According to DFT (r2SCAN), a neutral vacant O site (Va_{O}) (site 2 of 3) in BaSrAl4O8 (space group Imm2) (28-atom cell) has a mean radial displacement of the defect's first coordination shell (positive outward) of -0.282 Å and a max. displacement of host atoms of 0.344 Å.
According to DFT (r2SCAN), a neutral vacant Sc site (Va_{Sc}) (next to 2 Ge, 3 Se and 1 Te) in Sc4GeTeSe2 (space group P2/m) (32-atom cell) has a mean radial displacement of the defect's first coordination shell (positive outward) of 0.009 Å and a max. displacement of host atoms of 0.148 Å.
According to DFT (r2SCAN), a neutral Y antisite on the Pd site (Y_{Pd}) (site 1 of 3) in Y2Pd4Ga3Ge (space group P-4m2) (30-atom cell) has a mean radial displacement of the defect's first coordination shell (positive outward) of 0.282 Å and a max. displacement of host atoms of 0.300 Å.
According to DFT (r2SCAN), a neutral Al antisite on the As site (Al_{As}) (next to 1 Al and 3 Ga) in Ga5Al2As3Sb4 (space group Imm2) (28-atom cell) has a mean radial displacement of the defect's first coordination shell (positive outward) of 0.021 Å and a max. displacement of host atoms of 0.138 Å.
According to DFT (r2SCAN), a neutral vacant C site (Va_{C}) (5-fold site) in Ti4Zr2C5 (space group R-3m) (33-atom cell) has a mean radial displacement of the defect's first coordination shell (positive outward) of -0.034 Å and a max. displacement of host atoms of 0.257 Å.
At the DFT (r2SCAN) level, a neutral vacant Sc site (Va_{Sc}) in ScTiSnN (space group P-3m1) (32-atom cell) shows a mean radial displacement of the defect's first coordination shell (positive outward) of 0.135 Å and a max. displacement of host atoms of 0.135 Å.
At the DFT (r2SCAN) level, a neutral vacant Ni site (Va_{Ni}) (next to 2 Fe and 10 Ni) in FeNi7 (space group I4/mmm) (32-atom cell) shows a mean radial displacement of the defect's first coordination shell (positive outward) of -0.025 Å and a max. displacement of host atoms of 0.072 Å.
At the DFT-PBEsol level, a neutral Co antisite on the Ni site (Co_{Ni}) (10-fold site) in YCo4Ni8 (space group C2/m) (26-atom cell) shows a mean radial displacement of the defect's first coordination shell (positive outward) of -0.007 Å and a max. displacement of host atoms of 0.025 Å.
According to DFT (r2SCAN), a neutral vacant Si site (Va_{Si}) (site 1 of 2) in 6R-CaSi2 (space group R-3m) (24-atom cell) has a mean radial displacement of the defect's first coordination shell (positive outward) of -0.352 Å and a max. displacement of host atoms of 0.399 Å.
According to DFT (r2SCAN), a neutral Cs vacancy in CsPO3 (space group Pnma) (40-atom cell) has a mean radial displacement of the defect's first coordination shell (positive outward) of 0.208 Å and a max. displacement of host atoms of 0.396 Å.
According to DFT (r2SCAN), a neutral Pt antisite on the Fe site (Pt_{Fe}) in Fe4Pt4Ni5 (space group P-1) (26-atom cell) has a mean radial displacement of the defect's first coordination shell (positive outward) of 0.031 Å and a max. displacement of host atoms of 0.143 Å.
At the DFT (r2SCAN) level, a neutral vacant Ta site (Va_{Ta}) in TaNi9Si2 (space group P4/mmm) (48-atom cell) shows a mean radial displacement of the defect's first coordination shell (positive outward) of -0.039 Å and a max. displacement of host atoms of 0.087 Å.